Computed values

Compound; System; Method; Remark; Mean bond length in cation layer 7 (counted from the face with the higher vacuum level) [Å]; Mean bond length in cation layer 8 (counted from the face with the higher vacuum level) [Å]
unsupported (001) nanosheet comprising 8 cationic layers of t-Hf₀.₅Zr₀.₅O₂ (P42/nmc); indexed on a 3.6 × 3.6 × 5.2 Å cell, Hf and Zr in alternate planes, with 2 H2O taken up on each face per 26 Å² cell; r²SCAN+rVV10; "not checked against measurements; it may have no barrier to the lower form; sensitive to the arrangement of H; only metastable"; 2.148; 2.150